compound & space group & functional & result \\
\hline
AgPt4Ca2Sb3 & P-4m2 & DFT (r2SCAN) & 5d-projected electron count per Pt site in the occupied bands 9.2; occupied Pt 5d band center relative to the Fermi level -3.49 eV; 4d-projected electron count per Ag site in the occupied bands 9.9; occupied Ag 4d band center relative to the Fermi level -4.73 eV; 5s-projected electron count per Sb site in the occupied bands 1.7; occupied Sb 5s band center relative to the Fermi level -10.30 eV \\
InPd3Sc2 & P-3m1 & DFT (r2SCAN) & bare intraband plasma frequency ħω_p 4.38 eV; first (lowest) plasmon energy 11.50 eV; Q_LSP (−ε′/ε″) at 633 nm 0.73; fraction of incident sunlight absorbed by an opaque specimen 39 %; light transmittance τv of a 10 nm layer 55 %; bandwidth of hyperbolic dispersion 0.00 eV \\